Calculated properties

Task: estimate the r2SCAN+U result for CuV3(PO4)4 (Pm).
Answer: effective density of states for holes at T = 300 K 2.2e+20 cm^-3, E(VB) − E(VB−1) in the spin channel of the valence-band maximum 0.11 eV and energy separation between the spin-up and spin-down valence-band maxima 1.07 eV